DFT results

With TM, we obtain for In4SiGeS2Te4 (Amm2, #38) (remark: doubtful: it includes the strain energy of another functional's geometry) an energy of formation of -0.19 eV per atom.
Calculations on MgTaGe (P4/nmm) with DFT-PBEsol yield an energy of formation of -0.27 eV per atom.
Calculations on the Co-Pt-Ni-Cu compound Co2PtNiCu4 (P3m1, #156) with DFT-PBEsol yield an energy of formation of 0.11 eV per atom.
With vdW-DF-cx, we obtain for titanium tungsten oxide (Ti3WO8) (P2, #3) (remark: doubtful: it includes the strain energy of another functional's geometry) an energy of formation of -2.97 eV per atom.
Calculations on lanthanum manganese ruthenium phosphide (LaMnRuP2) (I-4m2, #119) with DFT-PBEsol yield an energy of formation of -1.03 eV per atom.
With rev-vdW-DF2, we obtain for the V-Cu-Ag-Ga compound V4CuAgGa2 (Pm, #6) (remark: doubtful: it includes the strain energy of another functional's geometry) an energy of formation of -0.04 eV per atom.
Calculations on indium gallium arsenide (InGa3As4) (Amm2, #38) with mBEEF (remark: doubtful: it includes the strain energy of another functional's geometry) yield an energy of formation of -0.31 eV per atom.
Calculations on cesium iodide (CsI4) (P2_1/c, #14) with DFT-PBEsol yield an energy of formation of -0.94 eV per atom.